r2SCAN predicts that orthorhombic LaYMo2N6 (space group Amm2, No. 38) (under biaxial strain of -0.75% in the (010) plane) has a longest Y–neighbour distance in the first coordination sphere of 2.494 Å and an εzz (z normal to the (010) plane) of 0.598 %.